First-principles data

Task: estimate the DFT (PBEsol) result for a 2D form of Sb₂O₃.
Answer: ΔE_f -1.34 eV/atom

Q: What does r2SCAN+rVV10 give for PtHfS₂Te₂ [#6] (ε_biax = -1% in the (001) plane)?
A: The density of states within about 0.2 eV of the Fermi energy is 0.162 states/eV per atom.

Q: What does PBE+U give for Sn₂MnCa₂O₇ [#113]?
A: The maximum site-projected spin moment is 4.560 μB.

Q: What does DFT (PBEsol) give for Fe5Co4Pt [P4/mmm]?
A: The density of states within about 0.2 eV of the Fermi energy is 0.755 states/eV per atom, the spin polarization ratio near the Fermi energy is -57.04 % and the maximum site-projected spin moment is 2.805 μB.